First-principles data

We ran scalar-relativistic MP2 on an isolated pair of neutral Os atoms (lowest electronic state found, head-on collision, by centre-of-mass energy) (remark: not checked against measurements; lacks spin-orbit coupling, which matters here) and found that its minimum internuclear distance at a collision energy of 100 eV is 1.208 Å.

When an isolated pair of neutral Zr and Cs atoms (lowest electronic state found, head-on collision, by centre-of-mass energy) is calculated with scalar-relativistic LDA (remark: not checked against measurements), the minimum internuclear distance at a collision energy of 1000 eV is 0.707 Å and the minimum internuclear distance at a collision energy of 3000 eV is 0.505 Å.

When an isolated pair of neutral Ar and Os atoms (lowest electronic state found, head-on collision, by centre-of-mass energy) is calculated with scalar-relativistic LDA (remark: not checked against measurements; lacks spin-orbit coupling, which matters here), the minimum internuclear distance at a collision energy of 1 eV is 2.033 Å, the minimum internuclear distance at a collision energy of 3 eV is 1.822 Å, the minimum internuclear distance at a collision energy of 10 eV is 1.580 Å, the minimum internuclear distance at a collision energy of 30 eV is 1.334 Å and the minimum internuclear distance at a collision energy of 100 eV is 1.066 Å.

We ran scalar-relativistic LDA on a single gas-phase pair of neutral Mn and Cu atoms (lowest-lying state found, central collision (b = 0), energy in the centre-of-mass frame) (remark: not checked against measurements) and found that its minimum internuclear distance at a collision energy of 1000 eV is 0.522 Å and its minimum internuclear distance at a collision energy of 3000 eV is 0.3691 Å.

When a single gas-phase pair of neutral Si and Y atoms (lowest-lying state found, central collision (b = 0), energy in the centre-of-mass frame) is calculated with scalar-relativistic ωB97M-V (remark: not checked against measurements), the minimum internuclear distance at a collision energy of 1000 eV is 0.516 Å and the minimum internuclear distance at a collision energy of 3000 eV is 0.3405 Å.

When a single gas-phase pair of neutral Te and Ta atoms (lowest-lying state found, central collision (b = 0), energy in the centre-of-mass frame) is calculated with scalar-relativistic Hartree-Fock (remark: not checked against measurements), the minimum internuclear distance at a collision energy of 300 eV is 1.000 Å, the minimum internuclear distance at a collision energy of 1000 eV is 0.745 Å and the minimum internuclear distance at a collision energy of 3000 eV is 0.549 Å.

We ran scalar-relativistic r2SCAN on a single gas-phase pair of neutral B and Mo atoms (lowest-lying state found, central collision (b = 0), energy in the centre-of-mass frame) (remark: not checked against measurements) and found that its minimum internuclear distance at a collision energy of 1000 eV is 0.3789 Å and its minimum internuclear distance at a collision energy of 3000 eV is 0.2359 Å.

We ran scalar-relativistic CCSD(T) on a single gas-phase pair of neutral Na and As atoms (lowest-lying state found, central collision (b = 0), energy in the centre-of-mass frame) (remark: not checked against measurements) and found that its minimum internuclear distance at a collision energy of 1000 eV is 0.4485 Å and its minimum internuclear distance at a collision energy of 3000 eV is 0.2958 Å.

When a single gas-phase pair of neutral Na and Cu atoms (lowest-lying state found, central collision (b = 0), energy in the centre-of-mass frame) is calculated with scalar-relativistic Hartree-Fock (remark: not checked against measurements), the minimum internuclear distance at a collision energy of 1000 eV is 0.4262 Å and the minimum internuclear distance at a collision energy of 3000 eV is 0.2813 Å.

We ran scalar-relativistic CCSD(T) on a single gas-phase pair of neutral He and O atoms (lowest-lying state found, central collision (b = 0), energy in the centre-of-mass frame) (remark: not checked against measurements) and found that its minimum internuclear distance at a collision energy of 1 eV is 1.527 Å, its minimum internuclear distance at a collision energy of 3 eV is 0.994 Å, its minimum internuclear distance at a collision energy of 10 eV is 0.683 Å, its minimum internuclear distance at a collision energy of 30 eV is 0.526 Å, its minimum internuclear distance at a collision energy of 100 eV is 0.3706 Å and its minimum internuclear distance at a collision energy of 300 eV is 0.2404 Å.

When a single gas-phase pair of neutral Sr and Pd atoms (lowest-lying state found, central collision (b = 0), energy in the centre-of-mass frame) is calculated with scalar-relativistic MP2 (remark: not checked against measurements; less sure, as one determinant describes the pair poorly), the minimum internuclear distance at a collision energy of 1000 eV is 0.672 Å.

We ran scalar-relativistic PBE0 on an isolated pair of neutral H and Br atoms (lowest electronic state found, head-on collision, by centre-of-mass energy) (remark: not checked against measurements) and found that its minimum internuclear distance at a collision energy of 1000 eV is 0.1702 Å and its minimum internuclear distance at a collision energy of 3000 eV is 0.0887 Å.